{"formula": "4H-silicon carbide", "sg": "P6_3mc, No. 186", "case": "vacancy–Cl defect pair (Va_C–Cl_C), 4H polytype, charge +3, on the C site with 4 Si at 1.89 Å and the C site with 4 Si at 1.88 to 1.90 Å, atom: Cl with 4 Si at 2.24 to 2.61 Å, part of the defect", "xc": "PBEsol ΔSCF on r²SCAN geometries", "remark": "such values missed their lab check, which had only other elements", "core-level Cl 2p binding-energy shift (relative to Cl on C's site at charge +3) [eV]": -0.35}